Calculated properties

When ordered IrNiGe0.5Si0.5 (P3m1) is calculated with PBE, the electronic density of states near the Fermi level (within about 0.2 eV) is 0.593 states/eV per atom.
We ran LDA on SiSSe (P3m1) (using the GeSSe cell parameters) and found that its elastic modulus C13 is 9.54 GPa, its elastic modulus C33 is 29.13 GPa, its elastic modulus C44 is 15.13 GPa and its ν (Hill average) is 0.180.
When AlGa2P3 (P3m1) is calculated with r²SCAN, the Debye temperature from elastic constants is 480.6 K.
When CoCuAl (F-43m) is calculated with EAM (force field), the Voigt–Reuss–Hill shear modulus is 4.50 GPa, the polycrystalline Young's modulus (Hill) is 13.34 GPa, the elastic modulus C11 is 126.8 GPa, the elastic modulus C12 is 106.6 GPa, the elastic modulus C44 is 2.44 GPa and the ν (Hill average) is 0.480.
When ordered Ta0.8Nb0.2C (R-3m) is calculated with PBE, the lattice constant a is 3.168 Å, the c-axis length is 38.79 Å, the density is 12.96 g cm⁻³, the mean nearest-neighbour distance is 2.236 Å, the distance from tantalum to the closest atom in its first coordination shell is 2.228 Å and the first-shell Ta bond distance (max.) is 2.243 Å.
When ZrVN2 (P-3m1) ((0001)-plane biaxial strain: -4.5%, cell clamped out of plane) is calculated with PBEsol, the mean nearest-neighbour distance is 2.072 Å, the distance from vanadium to the closest atom in its first coordination shell is 2.014 Å and the first-shell V bond distance (max.) is 2.014 Å.
When LuGa2AlO6 (R3) is calculated with SevenNet-l3i5+D3(BJ) (machine-learned potential), the volume per atom is 10.3 A^3/atom.
We ran GW (G0W0 from PBEsol) on ordered NaBr0.75Cl0.25 (Pm-3m) (at 1.5 gigapascals) and found that its calculated band gap is 7.12 eV.
When Fe2PtNi9 (P4/mmm) (-1% uniaxial strain along [100]) is calculated with PET-OMat-S (machine-learned potential), the ΔE vs. the undeformed cell is 0.526 meV per atom and the stress along the uniaxial loading direction (positive for tension) is -1.468 GPa.
When MgCo6Si4Ge2 (P3m1) (biaxial ε_∥ = +2%, (0001) plane) is calculated with r²SCAN, the electronic density of states near the Fermi level (within about 0.4 eV) is 0.390 states/eV per atom, the ΔE vs. the undeformed cell is 12.89 meV per atom and the half-trace of the in-plane stress tensor (compression negative) is 7.643 GPa.
When B2 AgMg (Pm-3m) (on the lattice of AgCd) is calculated with PBEsol+D3(BJ), the bulk modulus B_0 is 71 GPa. Measurements on unstrained AgMg (beta', Pm-3m) find a bulk modulus of 65.5 GPa (single crystal, 300 K, from single-crystal elastic constants).
When Ta3Ir2Co6Al (Cm) is calculated with PBEsol, the enthalpy of formation is -0.27 eV atom⁻¹.